Computed values

Crystal & Space group & System & Functional & Result \\
\hline
Si5C3 & Pm & +2% uniaxial strain along [100] & PET-MAD-S 1.6 (machine-learned potential) & volume 13 Å³ per atom \\
CsPt$_2$Se$_3$ & No. 166 & - & r2SCAN & hole mass (harmonic mean over directions) 1.294 m_e \\
Ba$_2$GaO$_6$Ta & No. 225 & - & r2SCAN & formation energy -3.1 eV per atom \\
TaVO5 & P21/m & +2.25% shear strain between [100] and [010] & PBEsol & hole mass (harmonic mean over directions) 2.536 m_e; energy relative to the unstrained cell 0.945 meV/atom; shear stress 1.099 GPa \\